Mg3Ag2In3 [R32] by r2SCAN → V_zz(Mg) -1.38 ×10²¹ V/m², asymmetry parameter η of the Mg EFG tensor 0.47, magnitude of C_Q(Mg) 6.66 MHz, highest nuclear quadrupole resonance frequency of magnesium 1.92 MHz, V_zz(Ag) 3.54 ×10²¹ V/m², asymmetry parameter η of the Ag EFG tensor 0.00
Sc5Ru6Sn [Cmmm] by r2SCAN → V_zz(Sn) -0.62 ×10²¹ V/m², asymmetry parameter η of the Sn EFG tensor 0.70
SrAu5 [R32] by r2SCAN → V_zz(Sr) -3.50 ×10²¹ V/m², asymmetry parameter η of the Sr EFG tensor 0.00, magnitude of C_Q(Sr) 25.8 MHz, highest nuclear quadrupole resonance frequency of strontium 4.30 MHz
Ca3Hg2In [P4/mmm] by r2SCAN → V_zz(In) -5.09 ×10²¹ V/m², asymmetry parameter η of the In EFG tensor 0.00, magnitude of C_Q(In) 95.1 MHz, highest nuclear quadrupole resonance frequency of indium 15.8 MHz
La12MgCu5 [Immm] by r2SCAN → V_zz(Mg) 0.18 ×10²¹ V/m², asymmetry parameter η of the Mg EFG tensor 0.00, magnitude of C_Q(Mg) 0.876 MHz, highest nuclear quadrupole resonance frequency of magnesium 0.263 MHz
Y2Rh5Ga2Bi [P4/mbm] by r2SCAN → V_zz(Y) -5.32 ×10²¹ V/m², asymmetry parameter η of the Y EFG tensor 0.30, V_zz(Ga) -5.54 ×10²¹ V/m², asymmetry parameter η of the Ga EFG tensor 0.01, magnitude of C_Q(Ga) 22.9 MHz, highest nuclear quadrupole resonance frequency of gallium 11.5 MHz
CuMn2O4 [Imma] by r2SCAN+U → V_zz(Cu) 2.34 ×10²¹ V/m², asymmetry parameter η of the Cu EFG tensor 0.44, magnitude of C_Q(Cu) 12.5 MHz, highest nuclear quadrupole resonance frequency of copper 6.43 MHz
MgNi2RuC [P4/mmm] by r2SCAN → V_zz(Mg) 1.26 ×10²¹ V/m², asymmetry parameter η of the Mg EFG tensor 0.00, magnitude of C_Q(Mg) 6.07 MHz, highest nuclear quadrupole resonance frequency of magnesium 1.82 MHz, V_zz(Ni) 4.65 ×10²¹ V/m², asymmetry parameter η of the Ni EFG tensor 0.57
Cu4Ag2Au5 [C2/m] by r2SCAN → V_zz(Ag) -2.18 ×10²¹ V/m², asymmetry parameter η of the Ag EFG tensor 0.38
C12H12CdI2N2 [C2/c] by r2SCAN+rVV10 → V_zz(N) -5.88 ×10²¹ V/m², asymmetry parameter η of the N EFG tensor 0.36, magnitude of C_Q(N) 2.91 MHz, highest nuclear quadrupole resonance frequency of nitrogen 2.44 MHz, V_zz(Cd) -8.01 ×10²¹ V/m², asymmetry parameter η of the Cd EFG tensor 0.11
Sc2ZnSe [Cmcm] by r2SCAN → V_zz(Zn) -3.57 ×10²¹ V/m², asymmetry parameter η of the Zn EFG tensor 0.54, magnitude of C_Q(Zn) 10.5 MHz, highest nuclear quadrupole resonance frequency of zinc 3.01 MHz, V_zz(Se) -2.95 ×10²¹ V/m², asymmetry parameter η of the Se EFG tensor 0.70
BaNi2Ge2 [Cmcm] by r2SCAN → V_zz(Ba) -13.0 ×10²¹ V/m², asymmetry parameter η of the Ba EFG tensor 0.76, magnitude of C_Q(Ba) 74.5 MHz, highest nuclear quadrupole resonance frequency of barium 40.6 MHz, V_zz(Ni) 3.04 ×10²¹ V/m², asymmetry parameter η of the Ni EFG tensor 0.22
Hf3Zr3NiSn2 [P-62m] by r2SCAN → V_zz(Hf) -7.01 ×10²¹ V/m², asymmetry parameter η of the Hf EFG tensor 0.51, magnitude of C_Q(Hf) 571 MHz, highest nuclear quadrupole resonance frequency of hafnium 119 MHz, V_zz(Zr) 6.13 ×10²¹ V/m², asymmetry parameter η of the Zr EFG tensor 0.52
MgRh6Si4 [P-6m2] by r2SCAN → V_zz(Mg) -0.57 ×10²¹ V/m², asymmetry parameter η of the Mg EFG tensor 0.00, magnitude of C_Q(Mg) 2.74 MHz, highest nuclear quadrupole resonance frequency of magnesium 0.821 MHz
YZrGa [I4/mmm] by r2SCAN → V_zz(Ga) -3.02 ×10²¹ V/m², asymmetry parameter η of the Ga EFG tensor 0.00, magnitude of C_Q(Ga) 12.5 MHz, highest nuclear quadrupole resonance frequency of gallium 6.25 MHz
BaRhGe3 [I4mm] by r2SCAN → V_zz(Ba) 1.81 ×10²¹ V/m², asymmetry parameter η of the Ba EFG tensor 0.00, magnitude of C_Q(Ba) 10.3 MHz, highest nuclear quadrupole resonance frequency of barium 5.16 MHz, V_zz(Rh) -1.41 ×10²¹ V/m², asymmetry parameter η of the Rh EFG tensor 0.00
CuReO3F2 [P21/m] by r2SCAN → V_zz(Cu) -4.42 ×10²¹ V/m², asymmetry parameter η of the Cu EFG tensor 0.18, magnitude of C_Q(Cu) 23.5 MHz, highest nuclear quadrupole resonance frequency of copper 11.8 MHz, V_zz(Re) 14.5 ×10²¹ V/m², asymmetry parameter η of the Re EFG tensor 0.59
La2Co2Cl [P-6m2] by r2SCAN → V_zz(La) -1.39 ×10²¹ V/m², asymmetry parameter η of the La EFG tensor 0.00, magnitude of C_Q(La) 6.91 MHz, highest nuclear quadrupole resonance frequency of lanthanum 1.48 MHz, V_zz(Cl) 0.94 ×10²¹ V/m², asymmetry parameter η of the Cl EFG tensor 0.00
Ba2SrSc2O6 [I4/mmm] by r2SCAN → V_zz(Ba) -7.00 ×10²¹ V/m², asymmetry parameter η of the Ba EFG tensor 0.00, magnitude of C_Q(Ba) 40.0 MHz, highest nuclear quadrupole resonance frequency of barium 20.0 MHz, V_zz(Sr) -3.32 ×10²¹ V/m², asymmetry parameter η of the Sr EFG tensor 0.00
La6Ge3TeS2 [C2/m] by r2SCAN+rVV10 → V_zz(Te) -4.35 ×10²¹ V/m², asymmetry parameter η of the Te EFG tensor 0.59, V_zz(S) -1.08 ×10²¹ V/m², asymmetry parameter η of the S EFG tensor 0.49, magnitude of C_Q(S) 1.80 MHz, highest nuclear quadrupole resonance frequency of sulfur 0.937 MHz
K2PbThTe4 [P2/m] by r2SCAN+rVV10 → V_zz(Pb) 7.34 ×10²¹ V/m², asymmetry parameter η of the Pb EFG tensor 0.02, V_zz(Th) -13.0 ×10²¹ V/m², asymmetry parameter η of the Th EFG tensor 0.58, magnitude of C_Q(Th) 977 MHz, highest nuclear quadrupole resonance frequency of thorium 277 MHz
Y6C2AsSe3 [C2/m] by r2SCAN → V_zz(C) -0.42 ×10²¹ V/m², asymmetry parameter η of the C EFG tensor 0.31, V_zz(As) -1.43 ×10²¹ V/m², asymmetry parameter η of the As EFG tensor 0.61, magnitude of C_Q(As) 10.7 MHz, highest nuclear quadrupole resonance frequency of arsenic 5.68 MHz
HfCo3B2 [P6/mmm] by r2SCAN → V_zz(Hf) 4.60 ×10²¹ V/m², asymmetry parameter η of the Hf EFG tensor 0.00, magnitude of C_Q(Hf) 375 MHz, highest nuclear quadrupole resonance frequency of hafnium 80.3 MHz, V_zz(Co) 2.87 ×10²¹ V/m², asymmetry parameter η of the Co EFG tensor 0.51
La5Co2Al3 [Cmcm] by r2SCAN → V_zz(Co) 7.61 ×10²¹ V/m², asymmetry parameter η of the Co EFG tensor 0.13, magnitude of C_Q(Co) 77.3 MHz, highest nuclear quadrupole resonance frequency of cobalt 16.5 MHz